Calculated properties

[r²SCAN] amorphous Ga-Zn mixed oxide with a molar Ga-to-Zn ratio of 2:1, Ga atom (bonded to 4 O; to 5 O without the defect; 1.85 Å from the defect) at an O vacancy (charge 0; the missing O was bonded to 2 Ga and 2 Zn; nearest metals Zn at 1.6 Å, Zn at 1.6 Å, Ga at 1.9 Å, Ga at 2.5 Å and Ga at 3.5 Å) (remark: not checked against measurements; a learned potential made the glass; with the core hole its sign may differ): initial-state ΔBE(Ga 1s) vs. the Ga mean in the defect-free film = 0.20 eV, initial-state ΔBE(Ga 1s) vs. the same atom without the defect = 0.40 eV
[PBEsol on HSE06 geometries] monoclinic HfO2 (P21/c), Mg on Hf's site next to Sc on Hf's site, charge 0, spin 1/2, about C1 symmetry, nucleus: O with 1 O at 1.33 Å, 1 Mg at 2.28 Å and 1 Hf at 2.31 Å, 1.33 Å from the atom with the most spin: isotropic part of the ¹⁷O hyperfine tensor = -17.8 MHz, anisotropic ¹⁷O hyperfine coupling constant b (A∥ = a + 2b) = -62.3 MHz, integrated spin magnetization in the atom's Voronoi volume = 0.361 electrons
[r²SCAN on HSE06 geometries] 4H-SiC (P63mc), B on Si's site next to Ga on Si's site, 4H polytype, charge -1, spin 1/2, on the hexagonal site of Si and the hexagonal site of Si, about C1 symmetry, nucleus: C with 1 B at 1.67 Å, 2 Si at 1.89 Å and 1 Ga at 2.15 Å, with the most spin: integrated spin magnetization in the atom's Voronoi volume = 0.342 electrons
[BEEF-vdW on rescaled rev-vdW-DF2 geometries] nitrogen outdiffusion at the molybdenum (111) surface, most weakly bound atom of a 9.7 atoms/nm² N adlayer (5 per cell), the rest remaining adsorbed, from its most stable site at a depth of 2.15–4.3 Å to its most stable subsurface site within 2.15 Å of the surface (remark: not checked against measurements; the layer reconstructs the surface, and other reconstructions may be lower; a whole plane shifted sideways, so it may depend on the slab's size; the saddle leads to a state with another adatom moved): energy barrier for the entire pathway, neglecting zero-point vibrational energy = 0.88 eV
[HSE06 on r²SCAN+rVV10 geometries] unsupported 6-cation-layer Hf₀.₅Zr₀.₅O₂ (110) slab cleaved from the tetragonal P42/nmc phase, indices on the 3.6×3.6×5.2 Å cell, Hf/Zr in alternate planes, per face and 26 Å² cell 1 × (3 O swapped for 2 N) (remark: not checked against measurements; the bare film is only metastable; it may have no barrier to the lower form; only metastable): net energy cost per swap of 3 O in the bare film for 2 N, supplied by NH₃ with loss of H₂O (negative if downhill) = 4.634 eV, ionisation potential shift relative to the clean slab (measured from the bulk valence band maximum, averaged over the two faces) = -0.65 eV
[r²SCAN+rVV10] β-Si3N4(0001) with 6.0 NH2 and 6.0 NH per nm², band of the scissor of NH2 bonded to Hf (mixed with the scissor of NH2 bonded to Hf and Si; scissor of NH2 bonded to Si; 2 modes per cell) at the reacting site before the step N-HfCl(NH2)2* + NH3 → N-Hf(NH2)3* + HCl (earlier: HfCl4 binds at N-H and loses Cl as HCl, then NH3 replaces the grafted group's Cl with NH2, releasing HCl (twice)), 1.5 nm² cell (remark: such values missed their lab check in r2SCAN+rVV10): intensity-weighted centroid of the harmonic frequencies = 1546 cm^-1, harmonic frequency with H replaced by D = 1147 cm^-1
[a mean-field microkinetic model on r²SCAN+rVV10//rev-vdW-DF2 (worse than guessing on published processes)] Ir growth on Ir(100) by thermal ALD with alternating pulses of Ir(C₂H₄)₂(acac) and O₂, doses: 10 Pa for 2 s then 100 Pa for 10 s, with 5 s purges, acac: acetylacetonate (remark: this model missed its lab check; the precursor already loosens a ligand as it lands; the model has no sink for the precursor's carbon, so any that stays limits growth): minimum ALD-window substrate temperature (50–400 °C scanned) = 100 °C
[r²SCAN ΔSCF on HSE06+D3(BJ) geometries] amorphous HfO2 on monolayer WS2, Hf atom (bonded to 5 O at 1.91 to 2.18 Å and 1 Cl at 2.74 Å; bonded to the added Cl; 2.3 Å into the amorphous HfO2 from the interface) at an O dangling bond (backed by two Hf) with Cl in place of the O (charge 0; 1.0 Å into the amorphous HfO2 from the interface) in a stack (remark: atoms' shifts narrowly missed their lab check; one small model of the interface; the frozen core made Hf's shifts 21% too large in test molecules): Hf 4f XPS peak shift toward higher binding energy from the average position inside the amorphous HfO₂ before the defect is introduced = -0.18 eV
[r²SCAN+rVV10] anatase TiO₂:Ga,Li (1 Ga replacing Ti, 1 interstitial Li, 16-formula-unit cell), fully optimized lattice, most stable atomic arrangement found (remark: this method missed its lab check; the rutile cell can't hold a distortion that may lower it; these methods wrongly put other TiO2 phases below rutile): energy relative to rutile = -7.8 meV per formula unit
[RPBE//rev-vdW-DF2] Hf(CH3)2Cp2 adsorbed on Si-terminated HfSi(210) (axes b < c < a) (remark: the same calculation in rev-vdW-DF2 missed its lab check): adsorption energy, with more negative values meaning stronger binding = 0.04 eV, E_form (ref. Hf(s), CH₄(g), H₂(g)) = 12.71 eV
[rev-vdW-DF2] alpha-cristobalite SiO₂ (101) surface carrying 4.9 × 10¹⁴ single silanols/cm², band of the bend of OH bonded to Si (mixed with the Si-O stretch of OH bonded to Si; motion of the slab's own bonds; 2 modes per cell) at the reacting site before the step O-H* + HfBr4 → O-HfBr3* + HBr, cell covering 1.6 square nanometres (remark: not checked against measurements): infrared band strength per cell for out-of-plane polarisation = 22 km/mol
[ωB97X-D3(BJ)] the gas-phase oxidative addition TaHCp2 + CH3OH → TaH2(CH3O)Cp2 (remark: the path may end in a higher isomer of the product): O···H separation in the product after cleavage of this bond = 3.49 Å, residual O···H Mayer bond order in the product after cleavage of that bond = 0.00, Ta–O internuclear separation for the product's new bond = 2.02 Å, Mayer bond order (MBO) of the newly formed Ta–O bond in the product = 0.90, Ta–H internuclear separation for the product's new bond = 1.73 Å, Mayer bond order (MBO) of the newly formed Ta–H bond in the product = 0.86
[RPBE//rev-vdW-DF2] CH₂CHCHCH₂* → CH₂CHCHCH* + H* on Rh(100): forward barrier Ea,fwd, referenced to the adsorbed reactant = 0.65 eV, ETS − E(gas-phase reactant) = -0.73 eV
[HSE] vacant Al site close to the coherent, pseudomorphic Al₀.₂₅Ga₀.₇₅N/GaN(0001) interface, distance 1.6 Å into the Al₀.₂₅Ga₀.₇₅N from interface 1, Ga-face GaN(0001) against Al₀.₂₅Ga₀.₇₅N, site coordinated by 4 N (remark: one site in one model; a metastable level; the defect moves or rebonds away from this site; this method missed its lab check): ε(+3/+2) − E_VBM, GaN = 0.96 eV, CTL (+3/+2) depth below the GaN CBM = 2.25 eV, ε(+3/+2) − E_VBM, Al₀.₂₅Ga₀.₇₅N = 1.16 eV, CTL (+3/+2) depth below the Al₀.₂₅Ga₀.₇₅N CBM = 2.56 eV
[r²SCAN] layered hexagonal (held flat) GaN with Li on 8.33% of the cation sites and P on 8.33% of the cation sites, stress-free, one quasi-random Ga40Li4P4N48 cell (remark: the same calculation in HSE06 missed its lab check): computed VBM–CBM gap (counting any defect levels) = 1.44 eV
[r²SCAN with semicore states] amorphous In₂O₃, In atom (bonded to 5 O at 2.03 to 2.32 Å), non-defective cell, melt-quench realization 7 (remark: such values missed their lab check, which had only other elements; a learned potential made the glass): C_Q(¹¹⁵In) = -272 MHz
[LC-ωPBE-D3(BJ)/SMD//B3LYP-D4] aqueous cleavage of the Si-O bond of Si(OH)F2-OH by two HF, 3 more waters included explicitly, 1 mol dm⁻³ etchant with its components already associated, proceeds associatively, not by the lowest path found (remark: this method missed its lab check): effective activation Gibbs energy at 25 °C (maximum rise above the lowest preceding minimum, reactants included) = 42.8 kJ/mol
[PBEsol on rescaled r²SCAN geometries] HfN (Fm3̄m), freestanding 0.39-nm-thick (111)-oriented thin film, 3-atomic-layer slab, Hf termination on both surfaces, 300 K, current ∥ [12̄1] (remark: not checked against measurements): ballistic Landauer conductance per width = 7.27 G₀/nm, ballistic Landauer conductance per cross-sectional area G/A = 1.45 ×10¹⁵ S/m², area-normalized ballistic conductance relative to bulk = 1.23, ratio of electrical conductivity to that of the bulk for a common constant relaxation time = 0.503, relative contribution of the majority spin channel to the total ballistic conductance = 41 %
[rev-vdW-DF2] bare (110)-oriented RuAl surface, ordered monolayer of the amine C8H19N (R-NH2 → RNH2*, R = octyl), 3.19 molecules/nm², 2 per cell (remark: r2SCAN+rVV10's magnetism here may be an artefact): number of gauche defects in the chains = 0 per cell, mean number of surface anchoring bonds = 1 per molecule, average length of the bonds between the molecule's nitrogen and surface ruthenium = 2.24 Å
[HSE06 on r²SCAN geometries] amorphous In-Ga mixed oxide with a molar In-to-Ga ratio of 1:5, O atom (bonded to 1 In and 2 Ga; 3.98 Å from the defect) at interstitial H (charge -1; as a hydroxyl; nearest metals Ga at 2.4 Å, In at 2.6 Å, Ga at 2.7 Å, Ga at 2.9 Å and Ga at 2.9 Å) (remark: such values missed their lab check; a learned potential made the glass; metals trap two of the electrons, and in HSE06 such forms are almost never as stable as charge +1): ¹⁷O quadrupole coupling C_Q (eQV_zz/h) = 4.81 MHz
[r²SCAN-D4//ωB97X-D3(BJ)] RC for the gas-phase protolysis Zr(N(CH₃)₂)4 + HCOOH → Zr(N(CH₃)₂)3(HCOO) + HN(CH₃)₂, S = 0 (remark: not checked against measurements): enthalpy relative to the separated reactants at 298 K = -52.2 kJ/mol
[RPBE on r²SCAN geometries] substitutional potassium on an tungsten site in a-W₃₆Si₁₄N₅₀, averaged over sites (remark: not checked against measurements; a learned potential made the glass; the glass settled further at some sites): E_sub with μ_K and μ_W set to the bulk elements = 1.79 eV
[binary-encounter-Bethe (BEB) theory on Hartree-Fock orbitals with an ωB97M-V threshold] gaseous RuH2(PF3)4, name: dihydridotetrakis(trifluorophosphine)ruthenium (remark: not checked against measurements): electron-impact total ionization cross section (TICS) at 12 eV = 0.155 Å², electron-impact total ionization cross section (TICS) at 15 eV = 1.13 Å², electron-impact total ionization cross section (TICS) at 20 eV = 3.43 Å²
[LAK on r²SCAN geometries] amorphous In-Ga mixed oxide with a molar In-to-Ga ratio of 1:2, O atom (bonded to 1 In and 2 Ga; 2.56 Å from the defect) at an O vacancy (charge 0; the missing O was bonded to 1 In and 2 Ga; nearest metals Ga at 1.6 Å, In at 1.7 Å, Ga at 1.9 Å, Ga at 3.0 Å and Ga at 3.4 Å) (remark: such values missed their lab check; a learned potential made the glass): ¹⁷O quadrupole coupling C_Q (eQV_zz/h) = 4.47 MHz
[r²SCAN on HSE06 geometries] alpha-Al2O3 (R-3c), Ca on Al's site next to interstitial Cu, charge -1, spin 1/2, about C3 symmetry, nucleus: Cu with 6 O at 2.10 to 2.24 Å and 1 Al at 2.14 Å, part of the defect, 2.14 Å from the atom with the most spin (remark: transition-metal guests' couplings missed their lab check; this charge is never the stable one; much of the isotropic part may be the PAW potential's error; the orbital term is left out, and may be large): ⁶³Cu isotropic hyperfine constant = 2094 MHz
[rev-vdW-DF2 with spin-orbit coupling] 4-layer stack of GaS in AbbA CaaC BccB CbbC stacking, stacking written from the bottom layer up, anion sites capitalized (remark: not checked against measurements): computed VBM–CBM gap = 1.75 eV
[HSE] a-In-Zn-O (In:Zn = 1:3) containing an O_i defect (remark: a learned potential made the glass; not checked against measurements, and a related check on crystals missed): σ of ε(0/-2) over sites = 0.12 eV, intersite standard deviation of the height of the (0/-2) level above the top of the valence band = 0.14 eV
[optB88-vdW//rev-vdW-DF2] SiF₂I₂(a) → SiFI₂(a) + F(a) on Ti₅Si₃(0001)-Si/Ti (remark: not checked against measurements; the program warned about an electronic state; an adsorbate has partly split): reaction energy at infinite separation of the adsorbed species = -1.51 eV
[HSE06+D3(BJ)] F-decorated V_O near the interface of amorphous Al₂O₃ on SnO(001), 2.7 angstroms inside the SnO from interface 1 (remark: one site in one model; its depth differs with its charge; this method missed its lab check): isotropic 119Sn hyperfine parameter at the most spin-polarized atom in charge state 0 = 568.9 MHz
[r²SCAN] Pd (Fm3̄m), interstitial bromine (Brᵢ), Br at its preferred site, with 6 Pd in its coordination shell (remark: run without spin, though r2SCAN would give the crystal moments): closest Br-Pd contact = 2.31 Å, separation of the bromine atom from the closest ideal Br-neighboring palladium lattice site = 1.96 Å
[B3LYP-D4/C-PCM] reaction of HCl with Ga(OH)F(H₂O)–OGa(OH)₂(H₂O) (model compound for Ga₂O₃) that cleaves the Ga–O linkage in aqueous solution, pathway with the new ligand coordinating to the metal first, 3 additional explicit waters, preformed etchant complex at 1 mol/L (remark: this method missed its lab check; the metal has fewer neighbors than in many solids, so may react far more easily than its film; the metal may hold too few waters; ωB97M-V's barriers on metals are below measured ones; forms with a further bridge, which can be much lower, were left out): Gibbs free energy increase at 25 °C between the two points that define the ωB97M-V barrier = 49.4 kJ/mol
[ωB97M-V/C-PCM//B3LYP-D4] aqueous cleavage of the B-O bond of [BF3-OH]⁻ by HF with H3O⁺, 1 M pre-complexed etchant, +3 explicit H2O, direct reaction, no adduct formed (remark: this method missed its lab check): Gibbs free energy of the reactant complex relative to the separated reactants at 25 °C = -21.7 kJ/mol